Calculations on a (110) film of PdNi (about 9 Å thick ({100} on the underlying cubic axes), with Pt for the outermost Pd) with GGA-PBEsol yield an average distance from each atom to its closest neighbor of 2.558 Å, a z_max − z_min of the atomic positions of 7.534 Å and a shortest interatomic distance between a substituted site and the remainder of the film of 2.557 Å.
Calculations on the (100) surface of cubic GeTe [Fm-3m] (12.0 Å film) with GGA-PBEsol yield an average distance from each atom to its closest neighbor of 2.748 Å, an extent of the slab's atomic coordinates along the surface normal of 8.989 Å and a minimum atomic pair distance r_min of 2.732 Å.
With GGA-PBEsol, we obtain for the (110) surface plane of VTiTaC₃ [I4mm, #107] (film thickness 6.5 Å) an average distance from each atom to its closest neighbor of 2.060 Å, an extent of the slab's atomic coordinates along the surface normal of 4.485 Å and a minimum atomic pair distance r_min of 1.940 Å.
With GGA-PBE, we obtain for the (11-20) surface of Fe5Ni [R-3m] (7.8 Å film) an average distance from each atom to its closest neighbor of 2.336 Å, an extent of the slab's atomic coordinates along the surface normal of 5.926 Å and a minimum atomic pair distance r_min of 2.213 Å.
Calculations on the (010) surface plane of orthorhombic PtSi (film thickness 9.0 Å) with GGA-PBEsol yield an average distance from each atom to its closest neighbor of 2.384 Å, an extent of the slab's atomic coordinates along the surface normal of 7.185 Å and a minimum atomic pair distance r_min of 2.341 Å.
Calculations on a thin film exposing the (101̄0) face of Sc₂Pb (approx. thickness 9 Å, Y instead of the outermost Sc) with GGA-PBE yield an average distance from each atom to its closest neighbor of 3.028 Å, a z_max − z_min of the atomic positions of 7.836 Å and a shortest interatomic distance between a substituted site and the remainder of the film of 3.130 Å.
Calculations on the (11-20) surface of PtNiCuAl2 [P3m1] (8.1 Å film) with GGA-PBEsol yield an average distance from each atom to its closest neighbor of 2.429 Å, an extent of the slab's atomic coordinates along the surface normal of 6.207 Å and a minimum atomic pair distance r_min of 2.369 Å.
Calculations on the (112̄0) surface plane of Cd₂Zn₃S₅ [R3m, #160] (film thickness 7.8 Å) with GGA-PBEsol yield an average distance from each atom to its closest neighbor of 2.313 Å, an extent of the slab's atomic coordinates along the surface normal of 6.653 Å and a minimum atomic pair distance r_min of 2.240 Å.
With GGA-PBEsol, we obtain for a thin film exposing the (111) face of YIn₃ (approx. thickness 10 Å, Tl instead of the outermost In) an average distance from each atom to its closest neighbor of 3.173 Å, a z_max − z_min of the atomic positions of 8.409 Å and a shortest interatomic distance between a substituted site and the remainder of the film of 3.234 Å.
With GGA-PBE, we obtain for the (110) surface plane of InAl₄ [I4/mmm, #139] (film thickness 4.2 Å) an average distance from each atom to its closest neighbor of 2.866 Å, an extent of the slab's atomic coordinates along the surface normal of 2.789 Å and a minimum atomic pair distance r_min of 2.771 Å.
Calculations on the (100) surface of In2BP2As [I-4m2] (3.8 Å film) with GGA-PBEsol yield an average distance from each atom to its closest neighbor of 2.217 Å, an extent of the slab's atomic coordinates along the surface normal of 4.763 Å and a minimum atomic pair distance r_min of 1.884 Å.
With r²SCAN, we obtain for the (112̄0) surface plane of CdZnTe₂ [P3m1, #156] (film thickness 8.8 Å) an average distance from each atom to its closest neighbor of 2.656 Å, an extent of the slab's atomic coordinates along the surface normal of 7.434 Å and a minimum atomic pair distance r_min of 2.577 Å.
Calculations on the (100) surface plane of V₂SeS [Pmmn, #59] (film thickness 9.6 Å) with GGA-PBEsol yield an average distance from each atom to its closest neighbor of 2.303 Å, an extent of the slab's atomic coordinates along the surface normal of 8.620 Å and a minimum atomic pair distance r_min of 2.178 Å.
With GGA-PBEsol, we obtain for the (010) surface plane of Al₂GeSiO₇ [Cm, #8] (film thickness 3.9 Å) an average distance from each atom to its closest neighbor of 1.755 Å, an extent of the slab's atomic coordinates along the surface normal of 2.922 Å and a minimum atomic pair distance r_min of 1.682 Å.
Calculations on the (111) surface of bcc Fe [Im-3m] (8.2 Å film) with GGA-PBE yield an average distance from each atom to its closest neighbor of 2.397 Å, an extent of the slab's atomic coordinates along the surface normal of 7.199 Å and a minimum atomic pair distance r_min of 2.366 Å.
Calculations on the (010) surface plane of Sb₂SSeTe [P2₁/m, #11] (film thickness 8.1 Å) with GGA-PBEsol yield an average distance from each atom to its closest neighbor of 2.564 Å, an extent of the slab's atomic coordinates along the surface normal of 6.477 Å and a minimum atomic pair distance r_min of 2.438 Å.
Calculations on the (112̄0) surface plane of GaAlN₂ [P3m1, #156] (film thickness 4.7 Å) with GGA-PBEsol yield an average distance from each atom to its closest neighbor of 1.842 Å, an extent of the slab's atomic coordinates along the surface normal of 3.240 Å and a minimum atomic pair distance r_min of 1.801 Å.
Calculations on the (010) surface plane of Zr₂SiGe [Pmn2₁, #31] (film thickness 14.0 Å) with GGA-PBEsol yield an average distance from each atom to its closest neighbor of 2.609 Å, an extent of the slab's atomic coordinates along the surface normal of 12.28 Å and a minimum atomic pair distance r_min of 2.515 Å.
Calculations on the (010) surface plane of W₂GeSi₃ [Cmmm, #65] (film thickness 4.0 Å) with GGA-PBEsol yield an average distance from each atom to its closest neighbor of 2.518 Å, an extent of the slab's atomic coordinates along the surface normal of 2.786 Å and a minimum atomic pair distance r_min of 2.424 Å.
With LDA, we obtain for the (112̄0) surface plane of GaAlP₂ [P3m1, #156] (film thickness 7.6 Å) an average distance from each atom to its closest neighbor of 2.303 Å, an extent of the slab's atomic coordinates along the surface normal of 6.136 Å and a minimum atomic pair distance r_min of 2.275 Å.
Calculations on the (010) surface plane of Al₃PAsSb [Cm, #8] (film thickness 6.1 Å) with GGA-PBEsol yield an average distance from each atom to its closest neighbor of 2.420 Å, an extent of the slab's atomic coordinates along the surface normal of 4.803 Å and a minimum atomic pair distance r_min of 2.325 Å.
With GGA-PBEsol, we obtain for the (110) surface of TiAu2 [I4/mmm] (4.8 Å film) an average distance from each atom to its closest neighbor of 2.703 Å, an extent of the slab's atomic coordinates along the surface normal of 2.531 Å and a minimum atomic pair distance r_min of 2.703 Å.
With GGA-PBEsol, we obtain for the (101) surface plane of Ta₂Si [I4/mcm, #140] (film thickness 3.9 Å) an average distance from each atom to its closest neighbor of 2.576 Å, an extent of the slab's atomic coordinates along the surface normal of 2.371 Å and a minimum atomic pair distance r_min of 2.503 Å.
Calculations on the (001) surface plane of W₂MoSi₆ [C222, #21] (film thickness 6.6 Å) with GGA-PBE yield an average distance from each atom to its closest neighbor of 2.532 Å, an extent of the slab's atomic coordinates along the surface normal of 4.557 Å and a minimum atomic pair distance r_min of 2.458 Å.
With GGA-PBEsol, we obtain for the (100) surface plane of NbSiAs [P4/nmm, #129] (film thickness 3.5 Å) an average distance from each atom to its closest neighbor of 2.506 Å, an extent of the slab's atomic coordinates along the surface normal of 1.697 Å and a minimum atomic pair distance r_min of 2.430 Å.
Calculations on the (010) surface of β-AuSe [C2/m] (7.5 Å film) with GGA-PBEsol yield an average distance from each atom to its closest neighbor of 2.474 Å, an extent of the slab's atomic coordinates along the surface normal of 5.361 Å and a minimum atomic pair distance r_min of 2.416 Å.
Calculations on the (112̄0) surface plane of In₄GaP₃As₂ [R3m, #160] (film thickness 4.2 Å) with GGA-PBEsol yield an average distance from each atom to its closest neighbor of 2.463 Å, an extent of the slab's atomic coordinates along the surface normal of 2.891 Å and a minimum atomic pair distance r_min of 2.289 Å.
With GGA-PBEsol, we obtain for the (100) surface plane of alpha-ZrSi (film thickness 6.9 Å) an average distance from each atom to its closest neighbor of 2.548 Å, an extent of the slab's atomic coordinates along the surface normal of 5.364 Å and a minimum atomic pair distance r_min of 2.425 Å.
Calculations on the (110) surface plane of HgTe [F4̄3m, #216] (film thickness 11.8 Å) with GGA-PBE yield an average distance from each atom to its closest neighbor of 2.830 Å, an extent of the slab's atomic coordinates along the surface normal of 9.807 Å and a minimum atomic pair distance r_min of 2.806 Å.
Calculations on a nanosheet of 1T'-MoTe₂ (layer number N = 1) with PBE+D3(BJ) yield an average distance from each atom to its closest neighbor of 2.732 Å, a z_max − z_min of the atomic positions of 4.145 Å, a lattice parameter a of 3.384 Å and a lattice parameter b of 6.336 Å.
With GGA-PBE, we obtain for the (010) surface plane of Si₂N₂O [Cmc2₁, #36] (film thickness 5.5 Å) an average distance from each atom to its closest neighbor of 1.641 Å, an extent of the slab's atomic coordinates along the surface normal of 4.245 Å and a minimum atomic pair distance r_min of 1.616 Å.
With GGA-PBE, we obtain for the (110) surface of γ-CuBr [F-43m] (8.1 Å film) an average distance from each atom to its closest neighbor of 2.356 Å, an extent of the slab's atomic coordinates along the surface normal of 6.776 Å and a minimum atomic pair distance r_min of 2.333 Å.